Task: estimate the r2SCAN+rVV10 result for Ba6AuAs2P (P21/c).
Answer: electrons per atom (filled shells, As 4p) 4.9, band centre from the valence band top (filled shells, As 4p) -1.84 eV, electrons per atom (filled shells, P 3p) 5.0 and band centre from the valence band top (filled shells, P 3p) -2.02 eV

Task: estimate the DFT (r2SCAN) result for Y2Ta4In3C3 (C2/c, monoclinic).
Answer: electrons per atom (filled shells, Y 4d) 2.1, band centre from the Fermi level (filled shells, Y 4d) -2.82 eV, electrons per atom (filled shells, Ta 5d) 3.8, band centre from the Fermi level (filled shells, Ta 5d) -3.20 eV, electrons per atom (filled shells, In 5s) 1.0 and band centre from the Fermi level (filled shells, In 5s) -6.51 eV

Task: estimate the DFT (r2SCAN) result for CeCu2Ge2 (I4/mmm, tetragonal).
Answer: electrons per atom (filled shells, Ce 5d) 2.3, band centre from the Fermi level (filled shells, Ce 5d) -2.80 eV, electrons per atom (filled shells, Ce 4f) 1.1, band centre from the Fermi level (filled shells, Ce 4f) -0.49 eV, electrons per atom (filled shells, Cu 3d) 9.7 and band centre from the Fermi level (filled shells, Cu 3d) -3.49 eV

Q: What does r2SCAN+rVV10 give for CsTi3Bi5 (P6/mmm)?
A: The electrons per atom (filled shells, Cs 5p) is 6.0, the band centre from the Fermi level (filled shells, Cs 5p) is -9.62 eV, the electrons per atom (filled shells, Ti 3d) is 3.0, the band centre from the Fermi level (filled shells, Ti 3d) is -1.28 eV, the electrons per atom (filled shells, Bi 6s) is 1.8 and the band centre from the Fermi level (filled shells, Bi 6s) is -10.90 eV.

Task: estimate the DFT (r2SCAN) result for La2Pd4InSi3 (P-4m2, tetragonal).
Answer: electrons per atom (filled shells, La 5d) 2.1, band centre from the Fermi level (filled shells, La 5d) -2.51 eV, electrons per atom (filled shells, La 4f) 0.2, band centre from the Fermi level (filled shells, La 4f) -2.08 eV, electrons per atom (filled shells, Pd 4d) 9.2 and band centre from the Fermi level (filled shells, Pd 4d) -3.72 eV

Task: estimate the DFT (r2SCAN) result for Ba3Ag4Ge2 (C2/m, monoclinic).
Answer: electrons per atom (filled shells, Ba 5p) 6.0, band centre from the Fermi level (filled shells, Ba 5p) -13.72 eV, electrons per atom (filled shells, Ag 4d) 9.9, band centre from the Fermi level (filled shells, Ag 4d) -4.78 eV, electrons per atom (filled shells, Ge 4s) 1.7 and band centre from the Fermi level (filled shells, Ge 4s) -7.88 eV

Q: What does DFT (r2SCAN) give for BaAuGa2Ge (I-4m2, tetragonal)?
A: The electrons per atom (filled shells, Ga 4p) is 2.4, the band centre from the Fermi level (filled shells, Ga 4p) is -3.19 eV, the electrons per atom (filled shells, Ge 4s) is 1.5, the band centre from the Fermi level (filled shells, Ge 4s) is -8.15 eV, the electrons per atom (filled shells, Ge 4p) is 2.9 and the band centre from the Fermi level (filled shells, Ge 4p) is -3.21 eV.

Q: What does r2SCAN+rVV10 give for L-SbOF (Pnma, orthorhombic)?
A: The electrons per atom (filled shells, Sb 5s) is 1.6, the band centre from the valence band top (filled shells, Sb 5s) is -6.09 eV, the electrons per atom (filled shells, Sb 5p) is 1.4, the band centre from the valence band top (filled shells, Sb 5p) is -3.77 eV, the electrons per atom (filled shells, O 2p) is 5.0 and the band centre from the valence band top (filled shells, O 2p) is -3.35 eV.